Calculated properties

the study of doping limits (r²SCAN, against HSE06's band edges) run on monoclinic Li2GeO3 (lithium metagermanate) in C2/m finished: p-type doping limit above the valence-band top = 1.45 eV, n-type doping limit below the conduction-band bottom = 1.78 eV
the study of doping limits (r²SCAN+rVV10, against HSE06's band edges) run on KCuHfS3 in Cmcm finished: p-type doping limit above the valence-band top = -0.71 eV, n-type doping limit below the conduction-band bottom = 0.16 eV